Calculated properties

We ran r2SCAN meta-GGA on Ga7Ni4Ca3 (No. 12) and found that its interband ε_2 at 0.5 eV is 94, its interband ε_2 at 0.75 eV is 64, its interband ε_2 at 1 eV is 41, its interband ε_2 at 1.25 eV is 31, its interband ε_2 at 1.5 eV is 26 and its interband ε_2 at 2 eV is 19.
When Ru2Mg3 (No. 213) is calculated with r2SCAN meta-GGA, the interband ε_2 at 0.5 eV is 52, the interband ε_2 at 0.75 eV is 39, the interband ε_2 at 1 eV is 34, the interband ε_2 at 1.25 eV is 31, the interband ε_2 at 1.5 eV is 29 and the interband ε_2 at 2 eV is 28.
We ran r2SCAN meta-GGA on Ag2Zn (P-62m) and found that its interband ε_2 at 3 eV is 4.3 and its interband ε_2 at 5 eV is 3.6.
We ran r2SCAN meta-GGA on Ni3BaSi2 (No. 194) and found that its interband ε_2 at 3 eV is 7.9 and its interband ε_2 at 5 eV is 6.4.
When BiPt2BaSb (No. 11) is calculated with r²SCAN+rVV10, the interband ε_2 at 0.5 eV is 52, the interband ε_2 at 0.75 eV is 33, the interband ε_2 at 1 eV is 25, the interband ε_2 at 1.25 eV is 21, the interband ε_2 at 1.5 eV is 16 and the interband ε_2 at 2 eV is 12.
When Al20V2La (No. 227) is calculated with r2SCAN meta-GGA, the interband ε_2 at 3 eV is 19 and the interband ε_2 at 5 eV is 8.4.
We ran r2SCAN meta-GGA on SrSc2Pd9 (R-3m) and found that its interband ε_2 at 3 eV is 14 and its interband ε_2 at 5 eV is 5.5.
We ran r2SCAN meta-GGA on CuY (No. 63) and found that its interband ε_2 at 3 eV is 6.1 and its interband ε_2 at 5 eV is 5.0.
We ran r2SCAN meta-GGA on Sn2Rh3Nb (No. 74) and found that its interband ε_2 at 0.5 eV is 57, its interband ε_2 at 0.75 eV is 57, its interband ε_2 at 1 eV is 44, its interband ε_2 at 1.25 eV is 31, its interband ε_2 at 1.5 eV is 25 and its interband ε_2 at 2 eV is 24.
When Ni3Ce7 (No. 186) is calculated with r2SCAN meta-GGA, the interband ε_2 at 3 eV is 17 and the interband ε_2 at 5 eV is 5.7.
When La4CaN4 (No. 87) is calculated with r2SCAN meta-GGA, the interband ε_2 at 0.5 eV is 11, the interband ε_2 at 0.75 eV is 7.8, the interband ε_2 at 1 eV is 3.6, the interband ε_2 at 1.25 eV is 3.6, the interband ε_2 at 1.5 eV is 3.5 and the interband ε_2 at 2 eV is 2.2.
When RhPd2Cu9 (P4/mmm) is calculated with r2SCAN meta-GGA, the interband ε_2 at 3 eV is 11 and the interband ε_2 at 5 eV is 5.9.